First-principles data

triclinic ZnTlAlSeTe3 (P1) was studied in r²SCAN, where its mean electron effective mass equals 0.34 electron masses.
monoclinic KAgZn3O4 (Cm) was studied in r2SCAN+D4, where its mean electron effective mass equals 0.26 electron masses.
Within MGGAC, monoclinic YPb2NbO6 (C2/m) is found to have a mean electron effective mass of 0.34 electron masses.
Within PBEsol, monoclinic Hf2ZrSe4S2 (Cm) is found to have a mean electron effective mass of 0.46 electron masses.
Within LDA, cubic NbFeAs (F-43m) is found to have a mean electron effective mass of 0.29 electron masses.
Within PBEsol, rhombohedral Ca2HgO3 (R-3m) (remark: doubtful: two programs disagree under PBEsol) is found to have a mean electron effective mass of 0.72 electron masses.
Within r2SCAN+rVV10, Ca3Ta2O8 (R-3m) is found to have a mean electron effective mass of 0.46 electron masses.
Within WC, cubic BaSrAuP (F-43m) is found to have a mean electron effective mass of 0.14 electron masses.